Formula  Symmetry  System  Theory  Result
K2TlPO4  Imm2, orthorhombic  -  MACE-MPA-0 (machine-learned potential)  G_VRH 11.71 GPa; Young's modulus E in the Hill approximation 31.33 GPa; VRH Poisson's ratio 0.337; polycrystalline P-wave velocity 3.330 km/s; transverse acoustic velocity vT in polycrystalline form 1.650 km/s; Debye temperature from elastic constants 209.5 K
Cd4Hg2Se3Te3  P3m1, trigonal  Ag(Hg) (next to 1 Se and 3 Te), sublattice concentration 1/6  PET-OMat-S (machine-learned potential)  energy of substitution 0.25 eV